First-principles data

RPBE on r2SCAN geometries predicts that Ge diffusion by exchange with a vacancy in vanadium aluminum carbide (V₂AlC) [P6₃/mmc] (on the Al sublattice, in a pair with one Al vacancy) (remark: the same calculation in r2SCAN missed its lab check; diffusion in real samples may be far faster) has a diffusion activation energy at the equilibrium vacancy concentration, bulk Al reference of 3.21 eV.

RPBE on r2SCAN geometries gives Re migration by the vacancy mechanism in PtAl2 [Fm-3m] (on Al's site, paired with a vacancy of Al, rich limits set by the pure elements or spontaneous vacancies, ignoring other compounds) (remark: the same calculation in r2SCAN missed its lab check; a structure wasn't relaxed in its final electronic state; diffusion in real samples may be far faster) an activation energy of diffusion with equilibrium vacancies, Pt-rich of 2.42 eV and an activation energy of diffusion with equilibrium vacancies, Al-rich of 3.73 eV.

PBEsol on r2SCAN geometries predicts that Ca migration by the vacancy mechanism in Ru2Al3 [I4/mmm] (on Al's site, paired with a vacancy of Al, rich limits set by the pure elements or spontaneous vacancies, ignoring other compounds) (remark: the same calculation in r2SCAN missed its lab check; an upper bound; diffusion in real samples may be far faster) has an activation energy of diffusion with equilibrium vacancies, Ru-rich of 2.98 eV and an activation energy of diffusion with equilibrium vacancies, Al-rich of 4.09 eV.

PBEsol on r2SCAN geometries predicts that Sc diffusion by exchange with a vacancy in purple plague (AuAl₂) [Fm-3m] (substitutional on the Al site, paired with an Al vacancy, chemical potentials limited by the elemental phases or spontaneous vacancy formation, competing compounds neglected) (remark: the same calculation in r2SCAN missed its lab check; diffusion in real samples may be far faster) has an activation energy of diffusion with equilibrium vacancies, Au-rich of 2.08 eV and an activation energy of diffusion with equilibrium vacancies, Al-rich of 2.76 eV.